First-principles data

Crystal & Space group & Functional & Result \\
\hline
ReAgF6 & R-3, #148 & r²SCAN & density of states effective mass for electrons 9.3 m_0; 300 K effective density of conduction-band states NC 7.1e+20 cm^-3; energy of the next same-spin conduction band above the lowest conduction band 3.01 eV; separation between Ec↑ and Ec↓ 0.86 eV; hole effective mass 3.6 m_0; hole density-of-states effective mass 2.6 m_0 \\
Pd8Zn3As2 & Cmmm & r²SCAN & abs. cross section per particle volume (small sphere in water, 400–700 nm) 19 μm²/μm³; abs. cross section per particle volume (small sphere in water, 700–1350 nm) 4.6 μm²/μm³ \\
MoTaTe4 & Pmn2_1, #31 & r2SCAN+rVV10 & average QTAIM charge of Ta 1.21 e; average QTAIM charge of Mo 0.53 e; average QTAIM charge of Te -0.44 e \\
ZrAgKTeSeS & P2_1/m, #11 & r2SCAN+rVV10 & principal component of the electric field gradient at the selenium site 13.5 ×10²¹ V/m²; Se quadrupolar asymmetry parameter ηQ 0.47; principal component of the electric field gradient at the sulfur site -1.73 ×10²¹ V/m²; S quadrupolar asymmetry parameter ηQ 0.05; abs(CQ) for S 2.91 MHz; highest nuclear quadrupole resonance frequency of sulfur 1.45 MHz \\
Sr6N3Cl2F & P-3m1 & HSE & computed smallest valence-to-conduction band separation at the same k-point 2.92 eV; computed Eg^SOC 2.76 eV \\
PdIrBa6 & C2/m, #12 & r2SCAN+rVV10 & shear modulus 8.3 GPa; Young's modulus E 20.6 GPa; Poisson ratio 0.24; theoretical density 4.83 g/cc; bulk modulus B 12.4 GPa; universal elastic anisotropy (AU) 0.69 \\
Ir5Sc2Ge & Pbam, #55 & r²SCAN & Bader volume averaged over Sc sites 8.7 Å3; Bader volume averaged over Ir sites 18.0 Å3; Bader volume averaged over Ge sites 12.9 Å3 \\
RhNiNb & Amm2, #38 & r²SCAN & imaginary part of the dielectric constant due to interband transitions at 3 eV 27; imaginary part of the dielectric constant due to interband transitions at 5 eV 12 \\
ZrUCsTe5 & Pmma, #51 & r2SCAN+rVV10 & principal component of the electric field gradient at the cesium site 0.66 ×10²¹ V/m²; Cs quadrupolar asymmetry parameter ηQ 0.56; abs(CQ) for Cs 0.054 MHz; highest nuclear quadrupole resonance frequency of cesium 0.011 MHz; principal component of the electric field gradient at the zirconium site -5.93 ×10²¹ V/m²; Zr quadrupolar asymmetry parameter ηQ 0.15 \\
V2FeCoIr2Al2 & P-4m2 & r²SCAN & electronic density of states at the Fermi level N(EF) 0.52 per eV per atom \\
Pa2CdO6 & Immm, #71 & r²SCAN & formation enthalpy -3.33 eV/atom \\
NbCsF6 & R-3, #148 & r²SCAN & principal component of the electric field gradient at the cesium site 5.49 ×10²¹ V/m²; Cs quadrupolar asymmetry parameter ηQ 0.00; abs(CQ) for Cs 0.455 MHz; highest nuclear quadrupole resonance frequency of cesium 0.098 MHz; principal component of the electric field gradient at the niobium site -1.72 ×10²¹ V/m²; Nb quadrupolar asymmetry parameter ηQ 0.00 \\
FeNiSi2O6 & C2/c, #15 & r2SCAN+U & density of states effective mass for electrons 8.8 m_0; 300 K effective density of conduction-band states NC 6.5e+20 cm^-3; energy of the next same-spin conduction band above the lowest conduction band 0.00 eV; hole density-of-states effective mass 20 m_0; effective valence band density of states (300 K) 2.2e+21 cm^-3; valence-band separation Ev1 − Ev2 within the VBM spin channel 0.00 eV \\
Rh2GeAs & Pmn2_1, #31 & r²SCAN & first-neighbor distance r(Rh–As) 2.44 angstrom; first-neighbor distance r(Rh–Ge) 2.45 angstrom \\
TaCsS3 & P6_3mc, #186 & HSE & computed bandgap energy 1.06 eV \\
CuRuY2C & P4/mmm, #123 & r²SCAN & plasma frequency ωp 4.40 eV; RMS Fermi velocity 5.68 ×10⁵ m/s; ρλ 15.1 ×10⁻¹⁶ Ω m²; lowest plasma frequency ωp 3.69 eV; maximum plasma energy ħω_p 5.56 eV; figure of merit ρλ along the optimal transport axis 9.86 ×10⁻¹⁶ Ω m² \\
MoSbO5 & P2_1/c, #14 & r2SCAN+U & magnitude of ms(Mo) with SOC 0.49 Bohr magnetons \\
Tl2BaSn2S4 & C2/m & r2SCAN+rVV10 & principal component of the electric field gradient at the thallium site -9.45 ×10²¹ V/m²; Tl quadrupolar asymmetry parameter ηQ 0.49; principal component of the electric field gradient at the barium site -13.4 ×10²¹ V/m²; Ba quadrupolar asymmetry parameter ηQ 0.37; abs(CQ) for Ba 76.3 MHz; highest nuclear quadrupole resonance frequency of barium 39.0 MHz \\
TaAgK2S4 & Fddd, #70 & r2SCAN+rVV10 & principal component of the electric field gradient at the potassium site 0.79 ×10²¹ V/m²; K quadrupolar asymmetry parameter ηQ 0.61; abs(CQ) for K 1.15 MHz; highest nuclear quadrupole resonance frequency of potassium 0.608 MHz; principal component of the electric field gradient at the silver site -5.20 ×10²¹ V/m²; Ag quadrupolar asymmetry parameter ηQ 0.20 \\
CrPSe3 & P-1, #2 & r2SCAN+rVV10 & volume 22.2 Å³ per atom \\
Ga3Pt4MnY2 & P-4m2, #115 & r²SCAN & electronic density of states at the Fermi level N(EF) 0.49 per eV per atom \\
Ba3GeP4 & Pnma, #62 & r2SCAN+rVV10 & formation enthalpy -1.01 eV/atom \\
Pt9PdFe2 & P4/mmm, #123 & r²SCAN & resistivity–mean free path product along the worst axis 14.5 ×10⁻¹⁶ Ω m²; degree of transport spin polarisation 2 % \\
TiMgYS4 & Imma, #74 & r²SCAN & formation enthalpy -1.86 eV/atom \\